[PBEsol] Ti₄ZnCoN₂ (space group Amm2), (010) biaxial strain, ε = -1.2%: lattice constant a = 4.093 Å, lattice constant b = 2.943 Å, lattice constant c = 15.31 Å, density = 6.191 g/cm³, mean distance to the nearest neighbour = 2.138 Å, shortest distance from Ti to its first shell of neighbours = 2.016 Å
[optB88-vdW] Ag₂NiAl₃ (space group P4/mmm): volume = 15.0 Å³ per atom
[r2SCAN] Cu₂ScAlSe₄ (space group I4̄2m), biaxially strained by +1.5% in the (001) plane, cell otherwise fixed: energy relative to the unstrained cell = 4.793 meV/atom, mean in-plane stress, positive in tension = 2.170 GPa
[PBEsol] Hf4CuZn (space group P4/mmm): energy of formation = -0.16 eV per atom
[TM] CaAgCu (space group P4/nmm), fixed CaMgCu cell: theoretical band gap = 0.00 eV
[MACE-MPA-0 (machine-learned potential)] TiRu₄Al₃ (space group I4/mmm): shear modulus (Hill average) = 116.8 GPa, Young's modulus (Hill average) = 292.8 GPa, elastic constant C11 = 344.4 GPa, elastic constant C12 = 133.1 GPa, elastic constant C13 = 108.5 GPa, elastic constant C33 = 389.9 GPa
[PBEsol] TiCuZn (space group P4mm): volume = 13.7 Å³ per atom
[r2SCAN] Cu₃SbS₄ (space group P4̄3m), fixed Cu₃AsS₄ cell: theoretical band gap = 0.00 eV [observed: unstrained Cu3SbS4 (famatinite, I-42m): band gap 0.74 eV (298 K)]